With r²SCAN, we obtain for Tc on Ge's site in diamond-cubic Ge (space group Fd-3m) (at the measured lattice, charge -1, atom: Ge with 1 Tc at 2.38 Å and 3 Ge at 2.46 Å, 2.4 Å from the defect) a Bader charge of Ge (ground state) of 0.01 e and a change in the Bader charge of Ge (from the perfect crystal) of 0.01 e.